| Crystal | Symmetry | Theory | Result |
|---|---|---|---|
| Ti2MoB4 | Pmm2 | r2SCAN | formation energy -0.95 eV atom⁻¹ |
| K3ScV2O8 | P-3m1 | r2SCAN, of the electrons alone, at long wavelengths | optical index n 1.834; linear birefringence 0.028 |
| Cd3UO6 | P2_1/c | HSE06 | calculated smallest direct gap 3.58 eV; calculated band gap with SOC 3.31 eV |
| SrIn4P | Cmcm | r2SCAN, for the best-conducting or the mean polarisation | lowest plasmon energy (best-conducting or mean polarization) 11.83 eV |